Calculated properties

Ga2In6Se7S [P3m1], neutral native In interstitial, 48-atom supercell, referenced to the pure elements
functional: rVV10
defect formation energy: 1.08 eV

Rh3Ti4 [R-3], neutral Rh vacancy, 28-atom simulation cell, Rh-rich chemical potentials
functional: DFT-r2SCAN
defect formation energy: 2.27 eV

Cu3K3P2 [R-3m], neutral K vacancy (14-fold site), 32-atom supercell, referenced to the pure elements
functional: SevenNet-l3i5 (machine-learned potential)
defect formation energy: 0.69 eV

CoZrC [P-62m], neutral native C interstitial, 27-atom supercell, referenced to the pure elements
functional: r²SCAN+rVV10
remark: doubtful: it includes the strain energy of another functional's geometry
defect formation energy: 0.10 eV

BaKSb [P31m], neutral K vacancy, 27-atom supercell, referenced to the pure elements
functional: DFT (LDA)
remark: doubtful: it includes the strain energy of another functional's geometry
defect formation energy: 1.76 eV

AlAg3Au4 [P4/mmm], neutral Ag vacancy (site 1 of 2), 32-atom supercell, referenced to the pure elements
functional: DFT-PBEsol
defect formation energy: 1.02 eV

rubidium tellurate [I4/mmm], neutral O vacancy (next to 1 Te), 35-atom supercell, referenced to the pure elements
functional: DFT-r2SCAN
defect formation energy: 1.51 eV

Pd4Sr2Ge3Si [P-4m2], neutral Sr vacancy, 30-atom supercell, referenced to the pure elements
functional: DFT-r2SCAN
defect formation energy: 3.79 eV

VY2AsO8 [I-4m2], neutral Y vacancy (site 1 of 2), 36-atom supercell, referenced to the pure elements
functional: BEEF-vdW
remark: doubtful: it includes the strain energy of another functional's geometry
defect formation energy: 15.50 eV

CsBC4N4 [C2/c], neutral C vacancy, 40-atom cell, from the pure elements
functional: optB88-vdW
remark: doubtful: it includes the strain energy of another functional's geometry
defect formation energy: 2.34 eV

SrCaPt [F-43m], neutral Sr-on-Ca antisite, 48-atom cell, from the pure elements
functional: r²SCAN+D3(BJ)+SOC
defect formation energy: 0.09 eV

Nb2PdS6 [C2/m], neutral Pd-on-S antisite defect (site 2 of 3), 27-atom supercell, referenced to the pure elements
functional: r²SCAN+rVV10
defect formation energy: 1.86 eV

Ba2Au3Cu [Fmmm], neutral H interstitial, 36-atom cell, from the pure elements
functional: DFT-HSE06
remark: doubtful: it includes the strain energy of another functional's geometry
defect formation energy: 0.02 eV

Ti2WGe2 [P4/mbm], neutral Ti vacancy, 30-atom cell, from the pure elements
functional: DFT-PBEsol
defect formation energy: 2.86 eV

Zn3CdSe2Te2 [Pmm2], neutral Zn vacancy (next to 4 Te), 32-atom supercell, referenced to the pure elements
functional: DFT-HSE06
remark: doubtful: it includes the strain energy of another functional's geometry
defect formation energy: 3.16 eV

Zr6MgN [P-1], neutral Mg-on-Zr antisite defect (12-fold site), 24-atom supercell, referenced to the pure elements
functional: DFT-r2SCAN
defect formation energy: 0.72 eV